clean Ge(100)-p(2×2) surface with asymmetric dimers, C atom (bonded to H, O and 2 C) of intact adsorbed iPrOH, 0.78 nm⁻² coverage | r2SCAN+rVV10 | r(C-H): 1.10 Å | r(C-O): 1.48 Å | length of the C–C bond: 1.51 Å | perpendicular height above the outermost heavy atom of the adsorbate-free substrate: 1.4 Å